First-principles data

4H-silicon carbide, Si-on-C antisite defect neighboring substitutional vanadium on the Si site, 4H polytype, charge -1, spin 1, on the quasi-cubic site of C and the quasi-cubic site of Si, about C3v symmetry, nucleus: V with 4 C at 2.00 to 2.42 Å and 4 Si at 2.28 to 2.65 Å, part of the defect and with the most spin by PBEsol on HSE06 geometries (remark: transition-metal guests' couplings missed their lab check; the orbital term is left out, and may be large) -> Fermi contact contribution to the ⁵¹V hyperfine coupling -49.6 MHz, axial anisotropy (A_∥ − A_iso)/2 of the ⁵¹V hyperfine tensor 30.8 MHz